First-principles data

With MACE-MPA-0+D3(BJ) (machine-learned potential), we obtain for monoclinic Mo3S5Te (Cm) (remark: without LO-TO splitting) a maximum zone-center phonon frequency (no LO-TO splitting) of 455 cm^-1.